Calculated properties

MnMoO₄ (C2/c); hybrid DFT (HSE06) (remark: not the ground state; doubtful); orientationally averaged effective hole mass (harmonic average) 1.676 m0
Ba2ZnO3 (P-3m1); DFT (LDA); orientationally averaged effective hole mass (harmonic average) 0.927 m0
SeO₂ (P2₁2₁2₁), at 2 GPa; HSE06+D3 (remark: doubtful); orientationally averaged effective hole mass (harmonic average) 4.607 m0
Cd₂SnMgO₄ (Imm2); DFT (r2SCAN); orientationally averaged effective hole mass (harmonic average) 0.429 m0
BaCaZnP2 (Cmc21); GLLB-SC; orientationally averaged effective hole mass (harmonic average) 0.393 m0
Pb₅ZnSe₆ (C2/m), uniaxial strain ∥ [001]: +3%, transverse dimensions constant; DFT (r2SCAN); orientationally averaged effective hole mass (harmonic average) 0.349 m0; energy difference ΔE with respect to the unstrained lattice 4.650 meV atom⁻¹; uniaxial stress (tension positive) 1.678 GPa
C₆H₁₂Bi₂O₈ (P1̄); rVV10 (remark: doubtful); orientationally averaged effective hole mass (harmonic average) 1.990 m0
C9H5N (P-1), at 2 GPa; r²SCAN+D3(BJ); orientationally averaged effective hole mass (harmonic average) 2.827 m0
GaSeBr7 (Pc), +2% uniaxial strain along [100], other dimensions held; r²SCAN+D3(BJ) (remark: doubtful); orientationally averaged effective hole mass (harmonic average) 4.024 m0
Lu₂Si₂Se₇ (C2/m); DFT (r2SCAN); orientationally averaged effective hole mass (harmonic average) 0.551 m0
C₂HgN₂S₂ (C2/m); TASK; orientationally averaged effective hole mass (harmonic average) 1.365 m0
C4H6N6S3 (C2/c); LMBJ; orientationally averaged effective hole mass (harmonic average) 4.044 m0
Rb2BaIrO4 (P-4m2); DFT (r2SCAN) (remark: doubtful); orientationally averaged effective hole mass (harmonic average) 4.729 m0
Ge₆SnSe₈ (R3̄), +2.4% [11̄00]/[0001] shear strain; LAK (remark: doubtful); orientationally averaged effective hole mass (harmonic average) 0.975 m0
CHI₃ (P6₃), at 3 GPa; DFT (LDA); orientationally averaged effective hole mass (harmonic average) 0.587 m0
Ga₂Al₃BAs₆ (Cm); DFT-PBEsol; orientationally averaged effective hole mass (harmonic average) 0.163 m0
ferroelectric LiNbO₃; DFT (LDA) (remark: doubtful); orientationally averaged effective hole mass (harmonic average) 1.840 m0
LaAlSiO (P63mc), at 2.5 GPa; mTASK; orientationally averaged effective hole mass (harmonic average) 0.709 m0
ordered Cd₀.₆Mg₀.₄S₀.₈Se₀.₂ (Imm2); SOGGA; orientationally averaged effective hole mass (harmonic average) 0.464 m0
C6H12N2PdS4 (P-1), -1% biaxial strain in the (100) plane; r²SCAN+rVV10; orientationally averaged effective hole mass (harmonic average) 2.415 m0; energy difference ΔE with respect to the unstrained lattice 0.156 meV atom⁻¹; average in-plane stress (tensile positive) -0.249 GPa
ordered Sn₀.₅Ge₀.₅Se (Pm), -0.75% uniaxial deformation along [010]; rev-vdW-DF2; orientationally averaged effective hole mass (harmonic average) 0.271 m0; energy difference ΔE with respect to the unstrained lattice 0.275 meV atom⁻¹; uniaxial stress (tension positive) -0.359 GPa
Al₂OTe₂ (Imm2); DFT-PBEsol; orientationally averaged effective hole mass (harmonic average) 1.133 m0; Hill-averaged shear modulus G_H 13.64 GPa; VRH Young's modulus 32.04 GPa; VRH Poisson's ratio 0.174; longitudinal wave velocity of the polycrystalline aggregate 2.970 km/s
Ga₃Se₂S (P3m1), (0001) biaxial strain, ε = -1.5%; MS2; orientationally averaged effective hole mass (harmonic average) 0.460 m0
MgBH₅ (C2/c); GLLB-SC; orientationally averaged effective hole mass (harmonic average) 1.732 m0
MgAl2O4 (R3m), -3.6% uniaxial strain along [11-20]; HSEsol (remark: doubtful); orientationally averaged effective hole mass (harmonic average) 1.665 m0
LiLa₂O₃H (Immm); MS-PBEl; orientationally averaged effective hole mass (harmonic average) 0.975 m0
calcite-type InBO₃, -2% uniaxial deformation along [11̄00]; DFT-PBEsol; orientationally averaged effective hole mass (harmonic average) 1.404 m0; energy difference ΔE with respect to the unstrained lattice 3.062 meV atom⁻¹; uniaxial stress (tension positive) -4.471 GPa
CaNbNO₂ (I4/mcm); DFT-PBEsol; orientationally averaged effective hole mass (harmonic average) 0.389 m0
LiTiIrSi (F-43m); DFT (r2SCAN); orientationally averaged effective hole mass (harmonic average) 0.812 m0
C₁₀H₁₄O₄Pt (P1̄); MVS (remark: doubtful); orientationally averaged effective hole mass (harmonic average) 2.214 m0
Sn₂PtS₄Se₂ (C2/m); DFT (LDA); orientationally averaged effective hole mass (harmonic average) 0.445 m0
PNO (Cc); mTASK; orientationally averaged effective hole mass (harmonic average) 1.289 m0